Simulation summary

AlWTiC [P-3m1, no. 164]; DFT (PBEsol) (remark: without LO-TO splitting); highest-frequency Γ mode without LO–TO splitting: 690 cm⁻¹
Ba3CaTe4 [Cmmm], +2% biaxial strain in the (001) plane, other dimensions held; r²SCAN0; computed energy gap: 3.23 eV
RuNbC [P3m1, no. 156]; DFT (PBEsol); density of electronic states g(E) within roughly 0.2 eV on either side of the Fermi level: 0.739 states/eV per atom; average Fermi velocity: 3.892 10⁵ m/s; Hill-averaged shear modulus G_H: 63.11 GPa; Hill-averaged Young's modulus: 174.3 GPa; c11: 339.7 GPa; c12: 221.1 GPa
ZnCdK2F6 [Fm-3m, no. 225]; HSE06 hybrid DFT; calculated density: 4.026 g cm⁻³; average distance from each atom to its closest neighbor: 2.243 Å; lattice parameter a: 8.483 Å; mean bond length between the K site and its 12 nearest neighbours: 3.001 Å